r2SCAN gives Mo1 N1 (space group No. 36) a net moment of 0.0 μB/atom.
r2SCAN gives Bi1 La2 Pt5 (space group No. 164) a net moment of 0.0 μB/atom.
r2SCAN gives YFeScCrN4 (space group Cmmm) a net moment of 0.0 μB/atom.
r²SCAN+rVV10 gives Fe1 Sc2 Te4 (space group No. 6) a net moment of 0.0 μB/atom.